## Pd3Ag2Sn in P2/m, (001) surface, 13.9 Å film
HSE06 results
density of states within about 0.2 eV of the Fermi level: 0.292 states/eV per atom

## (100)-oriented Nb8Ir surface in I4/mmm, tetragonal, slab thickness = 4.8 Å
HSE06 results
density of states within about 0.2 eV of the Fermi level: 0.748 states/eV per atom

## (110)-oriented La3Au2Si4 surface in C2/m, monoclinic, slab thickness = 7.9 Å
HSE06 results
density of states within about 0.2 eV of the Fermi level: 0.234 states/eV per atom

## HfPt2Cu in Pmmn, (100) surface, 9.1 Å film
r²SCAN results
density of states within about 0.2 eV of the Fermi level: 0.350 states/eV per atom

## (010)-oriented MgSc3Zn surface in Cmcm, orthorhombic, slab thickness = 9.5 Å
r²SCAN results
density of states within about 0.2 eV of the Fermi level: 1.144 states/eV per atom

## La3Pt2Si4 in C2/m, monoclinic
LDA results
density of states within about 0.2 eV of the Fermi level: 0.595 states/eV per atom

## (11-20)-oriented Au2SnBi surface in P-6m2, hexagonal, slab thickness = 6.7 Å
GGA-PBEsol results
density of states within about 0.2 eV of the Fermi level: 0.463 states/eV per atom

## (001)-oriented Sc8Ta surface in I4/mmm, tetragonal, slab thickness = 6.7 Å
GGA-PBEsol results
density of states within about 0.2 eV of the Fermi level: 2.035 states/eV per atom

## (110)-oriented ordered Hf0.5Zr0.5Ga surface in I41md, tetragonal, slab thickness = 6.8 Å
TM results
density of states within about 0.2 eV of the Fermi level: 0.848 states/eV per atom

## Ti4CoAl3 in Cm, (010) surface, 4.5 Å film
r2SCAN+rVV10 results
density of states within about 0.2 eV of the Fermi level: 0.531 states/eV per atom
spin polarisation near the Fermi level: 24.10 %
largest spin moment on one atom: 1.724 μB

## (001)-oriented ordered YAs0.2Sb0.8 surface in I4/mmm, tetragonal, slab thickness = 15.1 Å
GGA-PBEsol results
density of states within about 0.2 eV of the Fermi level: 0.140 states/eV per atom

## Sc3Sb2Te, slab model of the (010) surface, thickness ≈ 12 Å, indexed as {110} in the underlying cubic cell, Bi substituted for the outermost Sb
SOGGA results
density of states within about 0.2 eV of the Fermi level: 0.678 states/eV per atom

## (11-20)-oriented Ca4S3 surface in R-3m, rhombohedral, slab thickness = 9.9 Å
r²SCAN results
density of states within about 0.2 eV of the Fermi level: 0.314 states/eV per atom

## (110)-oriented RuIr8 surface in I4/mmm, tetragonal, slab thickness = 5.7 Å
HSE06 results
remark: doubtful
density of states within about 0.2 eV of the Fermi level: 0.955 states/eV per atom

## V5Ni in Cmmm, (010) surface, 12.0 Å film
v2-sregTM results
density of states within about 0.2 eV of the Fermi level: 1.536 states/eV per atom

## TiTaMoIr in F-43m, (110) surface, 8.9 Å film
r2SCAN+SOC results
density of states within about 0.2 eV of the Fermi level: 0.672 states/eV per atom

## rock-salt indium monoselenide
LDA results
density of states within about 0.2 eV of the Fermi level: 0.504 states/eV per atom
mean Fermi velocity: 8.402 10⁵ m/s

## HfZrAg in P4/nmm, tetragonal
HSE12 results
density of states within about 0.2 eV of the Fermi level: 0.740 states/eV per atom

## (110)-oriented RuPdGa2 surface in P4/mmm, tetragonal, slab thickness = 8.6 Å
HSEsol results
density of states within about 0.2 eV of the Fermi level: 0.281 states/eV per atom

## (100)-oriented Nb4Pt surface in Fmmm, orthorhombic, slab thickness = 5.2 Å
r2SCAN+SOC results
remark: doubtful
density of states within about 0.2 eV of the Fermi level: 0.904 states/eV per atom

## Ba2TaAs3 in Cmcm, (100) surface, 6.4 Å film
HISS results
remark: doubtful
density of states within about 0.2 eV of the Fermi level: 0.380 states/eV per atom

## (10-10)-oriented Y4Zn3Sn surface in R-3m, rhombohedral, slab thickness = 7.3 Å
r²SCAN results
density of states within about 0.2 eV of the Fermi level: 0.822 states/eV per atom

## Y4ZnAl, (101) film, about 10 Å thick
r²SCAN results
density of states within about 0.2 eV of the Fermi level: 1.192 states/eV per atom

## Ag4SnSb in P4/mmm, (110) surface, 7.8 Å film
GGA-PBEsol results
density of states within about 0.2 eV of the Fermi level: 0.421 states/eV per atom